{"compound": "InAlO3", "space_group": "R3c", "method": "MACE-MPA-0+D3(BJ) (machine-learned potential)", "B_0 [GPa]": 173}